Simulation summary

crystal; system; functional; remark; result
the gas-phase dissociative ionization e⁻ + Ru(CO)3(thf) → Ru(CO)2(thf)⁺ + CO + 2 e⁻; thf: tetrahydrofuran; B2GP-PLYP-D3(BJ)//ωB97X-D3(BJ); not checked against measurements; thermochemical reaction threshold ΔE(0 K) 8.49 eV
neutral Si atom interacting with a neutral Kr atom in vacuum; lowest-energy state found, μ > 0 for Kr(δ+) polarity; scalar-relativistic r²SCAN; -; "dipole moment at a separation of 0.5 Å 1.01 D; dipole moment at a separation of 0.6 Å 2.29 D; dipole moment at a separation of 0.7 Å 3.14 D; dipole moment at a separation of 0.8 Å 4.08 D; dipole moment at a separation of 0.9 Å 4.80 D; dipole moment at a separation of 1 Å 4.67 D"
gas-phase reaction NbO(OH)⁻ → Nb(OH)⁻ + O; -; ωB97M-V//ωB97X-D3(BJ); "not checked against measurements; a ground state's spin is unsure"; E_diss at 0 K 7.70 eV
gaseous InMe(PH3); name: methyl(phosphine)indium; PBE0-D3(BJ)//ωB97X-D3(BJ); "not checked against measurements; more diffuse functions might bind the anion more"; "electron affinity (adiabatic) 0.15 eV; E(neutral) − E(anion) at the anion's equilibrium geometry 0.19 eV"